First-principles data

Formula; Symmetry; Theory; Mean distance from Al to its 4 nearest neighbours [Å]
triclinic Al3As2GaPSb; P1, triclinic; HSE06; 2.488